First-principles data

[ωB97M-V/SMD//B3LYP-D4 with no outer waters] uncharged aqueous species [Pt(C2H4NO2)(OH)3(H2O)], octahedral, singlet, ligand bound by 1 amine N and 1 carboxyl O; ligand, in any protonation state: glycinate: highest occupied orbital eigenvalue ε_H = -10.104 eV, LUMO energy (may be a diffuse state) = 0.267 eV, continuum-model energy of solvation = -177.1 kJ mol⁻¹, molecular electric dipole moment = 11.66 D
[ωB97M-V/SMD//B3LYP-D4 with no outer waters] Cd(C2H8N2)2(H2O)2²⁺ (aq), distorted octahedral, singlet, ligand bound by 4 amine N; ligand, in any protonation state: ethylenediamine: highest occupied orbital eigenvalue ε_H = -9.761 eV, LUMO energy (may be a diffuse state) = 0.652 eV, continuum-model energy of solvation = -761.8 kJ mol⁻¹, molecular dipole moment referenced to the center of mass = 2.75 D